1. Si5C7 (space group Pm), neutral Si vacancy (site 4 of 5), 24-atom cell, Si-rich: r2SCAN+D4 ΔE$_f$ 3.1 eV
2. HfTi$_5$N$_6$ (space group P4/mmm), neutral antisite Ti on the Hf sublattice, vs. pure elements, 48 atoms/cell: HSE06 (remark: doubtful: it includes the strain energy of another functional's geometry) ΔE$_f$ -0.2 eV
3. LiHg2AlSe4 (space group I-4), neutral Al interstitial, 40-atom cell, from the pure elements: HSE06 (remark: doubtful: it includes the strain energy of another functional's geometry) ΔE$_f$ 1.9 eV
4. InAl2PSb2 (space group P3m1), neutral Al-on-P antisite, 54-atom cell, from the pure elements: r2SCAN+SOC (remark: doubtful: it includes the strain energy of another functional's geometry) ΔE$_f$ 2.1 eV
5. Po$_2$Bi$_2$Se (space group R-3m), neutral antisite Se on the Bi sublattice, vs. pure elements, 35 atoms/cell: PET-MAD-S 1.6+D3(BJ) (machine-learned potential) ΔE$_f$ 1.3 eV
6. Ag$_3$Cu$_2$ (space group R-3m), neutral Ag vacancy (next to 9 Ag and 3 Cu), 35-atom supercell, Ag-rich conditions: r2SCAN ΔE$_f$ 0.8 eV
7. In$_5$GaP$_4$As$_2$ (space group P3m1), neutral native As interstitial, vs. pure elements, 36 atoms/cell: HSE06 (remark: doubtful: it includes the strain energy of another functional's geometry) ΔE$_f$ 2.4 eV
8. FePd$_9$Ag$_2$ (space group P4/mmm), neutral antisite Pd on the Ag sublattice, vs. pure elements, 24 atoms/cell: r2SCAN ΔE$_f$ 0.0 eV
9. In$_3$Ga$_4$AlN$_8$ (space group R3m), neutral native In interstitial, vs. pure elements, 48 atoms/cell: LDA (remark: doubtful: it includes the strain energy of another functional's geometry) ΔE$_f$ 4.7 eV
10. stannite-type CuMn2InSe4 (space group I-42m), neutral Cu-on-Mn antisite, 32-atom cell, from the pure elements: MACE-MPA-0 (machine-learned potential) ΔE$_f$ 0.2 eV
11. MgLaSn (space group I4/mmm), neutral La vacancy, 30-atom cell, from the pure elements: HSE06 (remark: doubtful: it includes the strain energy of another functional's geometry) ΔE$_f$ 3.8 eV
12. Ga$_3$AsSb$_2$ (space group Pmm2), neutral native As interstitial, vs. pure elements, 24 atoms/cell: HSE06 (remark: doubtful: it includes the strain energy of another functional's geometry) ΔE$_f$ 2.5 eV